Q: What does HSE06 hybrid DFT give for H at an interstitial site (H_{i}) in monoclinic Ca3HfN6Zr2 (C2/m)?
A: The (+/0) CTL above the VBM is 1.41 eV and the (+/0) CTL below the CBM is 0.00 eV.

Q: What does r2SCAN+rVV10 with HSE06 band edges give for a P-site vacancy (V_{P}) in WZ InP (remark: further charges may be stable)?
A: The (+/-) CTL above the VBM is 0.91 eV and the (+/-) CTL below the CBM is 0.57 eV.

Task: estimate the r2SCAN+rVV10 with HSE06 band edges result for a Se-on-Cd antisite defect (Se_{Cd}) in cubic Cd3MgSe4 (P-43m).
Answer: (2+/+) CTL above the VBM 0.27 eV, (2+/+) CTL below the CBM 1.76 eV, (+/0) CTL above the VBM 0.65 eV, (+/0) CTL below the CBM 1.39 eV, (0/-) CTL above the VBM 1.76 eV and (0/-) CTL below the CBM 0.28 eV

Q: What does r2SCAN with HSE06 band edges give for interstitial O in scheelite-type ScVO4 (I41/a)?
A: The (2+/+) CTL above the VBM is 0.79 eV, the (2+/+) CTL below the CBM is 3.19 eV, the (+/0) CTL above the VBM is 1.23 eV, the (+/0) CTL below the CBM is 2.75 eV, the (0/2-) CTL above the VBM is 2.56 eV and the (0/2-) CTL below the CBM is 1.42 eV.

Q: What does HSE06 hybrid DFT give for an O-site vacancy (V_{O}) in monoclinic La2O7Si2 (C2/m) (Wyck. 2c, x/a = 0, y/b = 0, z/c = 0.5) (remark: further charges may be stable)?
A: The (2+/0) CTL above the VBM is 4.37 eV and the (2+/0) CTL below the CBM is 1.85 eV.

Task: estimate the HSE06 hybrid DFT result for La on Ca's site in CaZrGeO5 (P-1).
Answer: (+/-) CTL above the VBM 4.87 eV and (+/-) CTL below the CBM 0.80 eV

Task: estimate the HSE06 hybrid DFT result for N on O's site in rhombohedral BaBiO3 (R-3) (remark: further charges may be stable).
Answer: (+/-) CTL above the VBM 0.55 eV and (+/-) CTL below the CBM 0.22 eV

Task: estimate the HSE06 hybrid DFT result for a N atom occupying an O lattice site (N_{O}) in triclinic O8P2SrZr (P-1) (Wyckoff site 2i, x = 0.19, y = 0.42, z = 0.97).
Answer: (3+/2+) CTL above the VBM 0.46 eV, (3+/2+) CTL below the CBM 5.63 eV, (0/-) CTL above the VBM 2.08 eV and (0/-) CTL below the CBM 4.01 eV

Task: estimate the HSE06 hybrid DFT result for Ca on Y's site next to Si on Y's site in cubic Y2O3 (Ia-3) (remark: the host may rearrange around Ca_Y–Si_Y(+2)).
Answer: (2+/+) CTL above the VBM 0.68 eV and (2+/+) CTL below the CBM 4.98 eV

Q: What does HSE06 hybrid DFT give for a complex of F at an interstitial site and a Li atom occupying a Ga lattice site (F_{i}–Li_{Ga}) in hexagonal GaN (remark: Li_Ga–F_i(0) can rearrange into a lower defect; Li_Ga–F_i can rearrange into a lower defect)?
A: The (0/-) CTL above the VBM is 1.02 eV and the (0/-) CTL below the CBM is 2.18 eV.

Task: estimate the r2SCAN+rVV10 with HSE06 band edges result for an Er atom occupying a W lattice site (Er_{W}) in hexagonal MoS4W (P-6m2) (remark: further charges may be stable; 4f levels left out).
Answer: (0/-) CTL above the VBM 0.09 eV and (0/-) CTL below the CBM 1.28 eV

Q: What does HSE06 hybrid DFT give for interstitial Pr in PrOBr (P4/nmm) (remark: 4f levels left out)?
A: The (0/-) CTL above the VBM is 4.75 eV, the (0/-) CTL below the CBM is 0.78 eV, the (-/2-) CTL above the VBM is 5.35 eV and the (-/2-) CTL below the CBM is 0.18 eV.

Task: estimate the r2SCAN with HSE06 band edges result for an O-site vacancy (V_{O}) in monoclinic FO4PZr (C2/c) (at (0.16, 0.01, 0.41), Wyckoff 8f).
Answer: (2+/0) CTL above the VBM 3.27 eV, (2+/0) CTL below the CBM 2.86 eV, (0/-) CTL above the VBM 5.40 eV and (0/-) CTL below the CBM 0.73 eV

Q: What does r2SCAN with HSE06 band edges give for a Ba atom occupying a K lattice site (Ba_{K}) in orthorhombic B3Ca4KO9 (Ama2)?
A: The (+/0) CTL above the VBM is 5.56 eV, the (+/0) CTL below the CBM is 0.92 eV, the (0/-) CTL above the VBM is 5.58 eV, the (0/-) CTL below the CBM is 0.91 eV, the (-/2-) CTL above the VBM is 6.33 eV and the (-/2-) CTL below the CBM is 0.15 eV.

Task: estimate the DD-RSH-CAM result for a N-on-Ga antisite defect (N_{Ga}) in CuAu-ordered AlGaN2 (P-4m2).
Answer: (-/2-) CTL above the VBM 4.44 eV and (-/2-) CTL below the CBM 0.35 eV

Task: estimate the HSE06 hybrid DFT result for a Ge-site vacancy (V_{Ge}) in kesterite-type Cu2GeS4Zn.
Answer: (2+/+) CTL above the VBM 0.09 eV, (2+/+) CTL below the CBM 1.82 eV, (-/2-) CTL above the VBM 1.22 eV, (-/2-) CTL below the CBM 0.68 eV, (2-/3-) CTL above the VBM 1.56 eV and (2-/3-) CTL below the CBM 0.34 eV